At the r2SCAN with the RPA's correction level, a neutral C vacancy in Hf3ZrC2 (R-3m) shows a RPA-corrected vacancy formation energy of the most electronegative element of 2.95 eV. According to r2SCAN with the RPA's correction, the point defect V_O (q = 0) in byströmite (magnesium antimonate) has a RPA-corrected vacancy formation energy of the most electronegative element of 4.27 eV.